First-principles data

Calculations on a Sc-on-Hf substitution in o-hafnium oxide (Pca2<sub>1</sub>, orthorhombic) (charge +1, spin 1, about C1 symmetry, nucleus: O with 3 Hf at 2.03 to 2.23 Å, 2.57 Å from the atom with the most spin) with r²SCAN on HSE06 geometries (remark: a lower, rearranged state exists; the electron may be partly the host's own) yield a ¹⁷O nuclear quadrupole coupling e²Qq/h of 2.06 MHz and a net spin within the atom's Voronoi cell of 0.117 electrons.